{"formula": "tetragonal PdAuIn₄ intermetallic", "sg": "No. 123", "xc": "DFT (LDA)", "density of states within about 0.2 eV of the Fermi energy [states/eV per atom]": 0.353}
{"formula": "Rh4CoNi5", "sg": "C2/m", "case": "(110) surface, 10.5 Å film", "xc": "hybrid DFT (HSE06)", "largest local magnetic moment (spin contribution) [Bohr magnetons]": 2.343}